DFT results

Crystal	Space group	Case	Method	Remark	ε(+1/0) − E_VBM,bulk at the core [eV]	ε(0/-1) − E_VBM,bulk at the core [eV]	Bulk defect level (+2/+1) above Ev [eV]	Bulk defect level (+1/0) above Ev [eV]	Bulk defect level (0/-1) above Ev [eV]	Bulk defect level (-1/-2) above Ev [eV]
CSi	#186	interstitial C at the core of the basal 90° Shockley partial dislocation with Si core atoms, 4H polytype, Burgers vector 1/3⟨1-100⟩, line along ⟨11-20⟩, glide plane (0001), core structure: glide set, with the single-period reconstruction, one defect per 12.3 Å of line	DFT-r2SCAN	not checked against measurements	1.08	1.54	0.63	1.13	2.22	2.32